First-principles data

Lu₂Zn₂Al₄SiGe in Amm2 was studied in optB86b-vdW, where its N(E) within ~0.2 eV of EF equals 0.476 states/eV per atom.

Ga₅PAsSb₃ in R3m (constrained to the Al₅PAsSb₃ lattice) was studied in SCAN+rVV10, where its N(E) within ~0.2 eV of EF equals 0.032 states/eV per atom.

NiGaSn in F4̄3m was studied in PBEsol, where its N(E) within ~0.2 eV of EF equals 0.351 states/eV per atom, its avg. Fermi velocity vF equals 9.379 10⁵ m/s, its Hill shear modulus equals 42.86 GPa, its E_Hill equals 113.0 GPa, its elastic stiffness c11 equals 160.9 GPa and its elastic stiffness c12 equals 75.21 GPa.

Within TPSS, Hf₂Ti₂O in P3̄m1 (constrained to the Hf₂Zr₂O lattice) is found to have a N(E) within ~0.2 eV of EF of 0.965 states/eV per atom.

Ga₅NAs₄ in Imm2 was studied in optB86b-vdW, where its N(E) within ~0.2 eV of EF equals 0.021 states/eV per atom.

Within AM05, Ti₃C₂N in P3̄m1 (+2.4% strain applied along the [11̄00] axis) is found to have a N(E) within ~0.2 eV of EF of 0.243 states/eV per atom.

Within MS0, Ti4Ru3Ag in Pmmm (on the lattice of Ti4Ru3Cu) is found to have a N(E) within ~0.2 eV of EF of 0.637 states/eV per atom.

Within r²SCAN+rVV10, Sc₃Bi₂ in R3̄m is found to have a N(E) within ~0.2 eV of EF of 1.017 states/eV per atom.

Ta2BeCo3 in R-3m (on the lattice of Ta2BeNb3) was studied in LDA, where its N(E) within ~0.2 eV of EF equals 2.138 states/eV per atom, its spin polarization ratio near the Fermi energy equals -21.35 % and its highest spin moment of any atom equals 1.281 Bohr magnetons.

Mg2ScCu3 in P4/mmm (on the lattice of Mg2ScPd3) was studied in SG4, where its N(E) within ~0.2 eV of EF equals 0.419 states/eV per atom.

SrIn₄AgPd₂ in Immm was studied in r2SCAN, where its N(E) within ~0.2 eV of EF equals 0.371 states/eV per atom.

Within r²SCAN+SOC, Hf₂TaNbC₄ in P2/m is found to have a N(E) within ~0.2 eV of EF of 0.290 states/eV per atom.